DFT results

| formula | case | functional | remark | result |
|---|---|---|---|---|
| transfer of one oxygen atom from HCOOH* to the surface, leaving CHOH*, on Ir(111) initially covered with 1.9 Cp rings/nm² | 1.61 nm² cell | harmonic transition-state theory on optB88-vdW//rev-vdW-DF2 | the same calculation in rev-vdW-DF2 missed its lab check on clean surfaces' barriers; the layer has a lower arrangement that the search missed; any barrier to entering the layer is left out | log₁₀ of the reaction probability per gas-surface collision at 300 °C, without blocking by the layer -6.0 |
| SiH<sub>2</sub>I<sub>2</sub>(ads) → SiHI<sub>2</sub>(ads) + H(ads) on Si-terminated RhSi(011), MnP structure with axes b < a < c, at an Cl precoverage of 8.8 nm⁻² | 1.58 nm² cell | harmonic transition-state theory on r2SCAN+rVV10//rev-vdW-DF2 | the same calculation in rev-vdW-DF2 missed its lab check on clean surfaces' barriers; any barrier to entering the layer is left out; no saddle, and the path may rise further | log₁₀ of the reaction probability per gas-surface collision at 300 °C, without blocking by the layer -3.3 |
| reaction chd* → cyclo[CH2CHCHCHCHCH]* + H* on Ru(0001) precovered with 1.9 chd per nm² | 1.59 nm² cell, chd: 1,3-cyclohexadiene | harmonic transition-state theory on RPBE//rev-vdW-DF2 | any barrier to entering the layer is left out; may be too fast, as any rise to the separated fragments isn't counted | log₁₀ of the reaction probability per gas-surface collision at 300 °C, without blocking by the layer -6.6 |
| the reaction (CH3)2NNH2* → N(CH3)2* + NH2* on Rh(111) precovered with 1.9 (EtCp) per nm² | 1.57 nm² cell | harmonic transition-state theory on optB88-vdW//rev-vdW-DF2 | the same calculation in rev-vdW-DF2 missed its lab check on clean surfaces' barriers; any barrier to entering the layer is left out; may be too fast, as any rise to the separated fragments isn't counted | log₁₀ of the reaction probability per gas-surface collision at 300 °C, without blocking by the layer 0.0 |
| decomposition of SiH<sub>3</sub>CH<sub>3</sub>* to SiH<sub>2</sub>CH<sub>3</sub>* + H* over silicon-terminated TaSi<sub>2</sub>(10-12) with preadsorbed iodine (6.5 atoms/nm²) | 1.53 nm² cell | harmonic transition-state theory on RPBE//rev-vdW-DF2 | the barrier may be far too high, as the path may not begin at the reactant's lowest pose; the surface itself rearranges; the layer rearranges into a higher form than its reference, and a lower one may exist; the search may have missed a lower arrangement of the layer; the barrier may be far too high, as the top wasn't joined to the reactant; getting through the layer probably has a higher barrier; no saddle, as the path falls straight to the products | log₁₀ of the reaction probability per gas-surface collision at 300 °C, without blocking by the layer -23.9 |
| MoO<sub>2</sub>Cl<sub>2</sub>* dissociation to MoO<sub>2</sub>Cl* + Cl* on the (112) face of Si-terminated tetragonal MoSi<sub>2</sub> carrying 4.0 N(CH<sub>3</sub>)<sub>2</sub> per nm² | 1.24 nm² cell | harmonic transition-state theory on optB88-vdW//rev-vdW-DF2 | the same calculation in rev-vdW-DF2 missed its lab check on clean surfaces' barriers; the saddle has no imaginary mode on a rigid slab; the surface itself rearranges; any barrier to entering the layer is left out; may be too fast, as any rise to the separated fragments isn't counted | log₁₀ of the reaction probability per gas-surface collision at 300 °C, without blocking by the layer 0.0 |
| the reaction NbF5* → NbF4* + F* on Si-terminated NbSi2(10-12) precovered with 3.3 N(CH3)2 per nm² | 1.53 nm² cell | harmonic transition-state theory on rev-vdW-DF2 | this method missed its lab check on clean surfaces' barriers; the surface itself rearranges; the search may have missed a lower arrangement of the layer; may be too fast, as any rise to the separated fragments isn't counted | log₁₀ of the reaction probability per gas-surface collision at 300 °C, without blocking by the layer 0.0 |
| reaction TiCl4* → TiCl3* + Cl* on Al-terminated γ-TiAl(110) precovered with 3.7 CH3CH(CH2)CH3 per nm² | 1.37 nm² cell | harmonic transition-state theory on RPBE//rev-vdW-DF2 | the barrier may be too high, as the path starts above the reactants' lowest state; the surface itself rearranges; the layer rearranges into a higher form than its reference, and a lower one may exist; may include a further rebuilding of the surface; any barrier to entering the layer is left out; may be too fast, as any rise to the separated fragments isn't counted | log₁₀ of the reaction probability per gas-surface collision at 300 °C, without blocking by the layer -21.5 |
| Si<sub>2</sub>H<sub>6</sub>(ads) → SiH<sub>3</sub>SiH<sub>2</sub>(ads) + H(ads) on HfSi(210) (Si termination, b < c < a setting) | - | harmonic transition-state theory on RPBE//rev-vdW-DF2 | - | log10 of the reactive uptake coefficient per gas-surface collision at T = 300 °C -0.2 |
| elementary step Ta(CH<sub>3</sub>)<sub>3</sub>Cl<sub>2</sub>* → Ta(CH<sub>3</sub>)<sub>3</sub>Cl* + Cl* on the Cl-precovered (7.2 per nm²) Al-terminated Al<sub>3</sub>Ta(110) surface | 1.4 nm² cell | harmonic transition-state theory on rev-vdW-DF2 | this method missed its lab check on clean surfaces' barriers; the layer has a lower arrangement that the search missed; the barrier may be far too high, as the path may not begin at the reactant's lowest pose; the surface itself rearranges; counts from the reactant's rearranged layer; may include a further rebuilding of the surface; only an estimate, as no saddle converged; may be too fast, as any rise to the separated fragments isn't counted | log₁₀ of the reaction probability per gas-surface collision at 300 °C, without blocking by the layer -12.2 |
| MoCl<sub>5</sub>* → MoCl<sub>4</sub>* + Cl* on Mo(321) precovered with 10.8 H/nm² | 1.11 nm² cell | harmonic transition-state theory on optB88-vdW//rev-vdW-DF2 | the same calculation in rev-vdW-DF2 missed its lab check on clean surfaces' barriers; the saddle has no imaginary mode on a rigid slab; the layer rearranges into a higher form than its reference, and a lower one may exist; any barrier to entering the layer is left out; may be too fast, as any rise to the separated fragments isn't counted; further bonds break past the saddle | log₁₀ of the reaction probability per gas-surface collision at 300 °C, without blocking by the layer 0.0 |
| reaction IrCl(CO)3* → IrCl(CO)2* + CO* on Si-terminated IrSi(011) (axes b < a < c) precovered with 19.1 Ir per nm² | 1.57 nm² cell | harmonic transition-state theory on RPBE//rev-vdW-DF2 | may be too fast, as any rise to the separated fragments isn't counted | log10 of the reactive uptake coefficient per gas-surface collision at T = 300 °C 0.0 |
| reaction AlH2(EtCp)* → AlH(EtCp)* + H* on Al/Ru-terminated RuAl(110) | - | harmonic transition-state theory on RPBE//rev-vdW-DF2 | - | log10 of the reactive uptake coefficient per gas-surface collision at T = 300 °C 0.0 |
| decomposition of adsorbed Si<sub>3</sub>H<sub>8</sub> to adsorbed SiH<sub>3</sub>SiH<sub>2</sub>SiH<sub>2</sub> and adsorbed H on silicon-terminated C54 TiSi<sub>2</sub>(111) with 5.9 preadsorbed iodine atoms per square nanometer | 1.36 nm² cell | harmonic transition-state theory on rev-vdW-DF2 | this method missed its lab check on clean surfaces' barriers; the layer has a lower arrangement that the search missed; the layer rearranges into a higher form than its reference, and a lower one may exist; any barrier to entering the layer is left out | log₁₀ of the reaction probability per gas-surface collision at 300 °C, without blocking by the layer -6.6 |
| SiH<sub>3</sub>Cl* → SiH<sub>2</sub>Cl* + H*, Co/Si-terminated CoSi(100), 3.2 Me-amd nm⁻² precoverage | 1.56 nm² cell, Me-amd: N,N'-dimethylacetamidinate | harmonic transition-state theory on RPBE//rev-vdW-DF2 | the layer has a lower arrangement that the search missed; the surface itself rearranges; the layer rearranges into a higher form than its reference, and a lower one may exist | log₁₀ of the reaction probability per gas-surface collision at 300 °C, without blocking by the layer -12.9 |
| reaction Al(CH3)3* → Al(CH3)2* + CH3* on Al/Ni-terminated NiAl(110) precovered with 3.0 (EtCp) per nm² | 1.64 nm² cell | harmonic transition-state theory on RPBE//rev-vdW-DF2 | the saddle has no imaginary mode on a rigid slab; the layer rearranges into a higher form than its reference, and a lower one may exist; any barrier to entering the layer is left out | log₁₀ of the reaction probability per gas-surface collision at 300 °C, without blocking by the layer -13.6 |